Computed values

compound	case	method	remark	ΔE_seg vs. mid-slab site (< 0 if segregation is favored) [eV per Al]
T-phase (P42/nmc) ZrO2 (101) film with 6 layers of metal ions and vacuum on both sides	indexed on a 3.6 × 3.6 × 5.2 Å cell, bare, doped with 1 Al for Zr and 1 F for O per 45 Å² cell, dopants in the second cation layer	PBEsol on r²SCAN+rVV10 geometries	the same calculation in r2SCAN+rVV10 missed its lab check	-0.233
free-standing (111) slab of polar orthorhombic (Pca21) HfO2 with 6 cation layers	polar axis c, with 1 × (OH⁻ added on the positive face and H⁺ added on the negative face), doped with 2 Al for Hf and 1 O vacancy per 45 Å² cell, dopants in the outermost cation layer at the polarization's negative face	one-shot HSE06 on r²SCAN+rVV10 orbitals and geometries	the same calculation in r2SCAN+rVV10 missed its lab check; includes a lasting rearrangement of the host; the doped film is only metastable with the dopants in the middle	-0.786
a free-standing (101) film of 6 cation layers cut from anatase (I41/amd) TiO2	2×1 cell, bare, doped with 1 Al for Ti and 1 F for O per 39 Å² cell, dopants in the outermost cation layer	r²SCAN+rVV10	this method missed its lab check	-0.230